Crystal & Case & Theory & Remark & Result \\
\hline
alpha-quartz SiO2 & complex formed by zirconium replacing silicon and gallium replacing silicon (Zr_{Si}–Ga_{Si}), N↑ − N↓ equivalent to 1 μB at q = 0 and 0 μB at q = -1 & DD-r2SCAN & the pair isn't bound at some charges; such values missed their lab check & vertical luminescence energy for conduction-band electron capture, initial defect charge 0 5.34 eV; vertical optical ionization energy, electron to the conduction band, initial charge state -1 8.76 eV; vertical emission energy for radiative capture of a hole by the defect in charge state -1 1.83 eV; optical ionization energy (vertical) for hole detrapping from charge 0 5.24 eV \\
m-HfO2 & complex formed by interstitial hydrogen and niobium replacing hafnium (H_{i}–Nb_{Hf}), N↑ − N↓ equivalent to 0 μB at q = 0 and 1 μB at q = -1 & DFT-r2SCAN & the host also self-traps holes; such energies were too low in their lab check & vertical emission energy for radiative capture of a hole by the defect in charge state -1 2.74 eV; optical ionization energy (vertical) for hole detrapping from charge 0 4.42 eV \\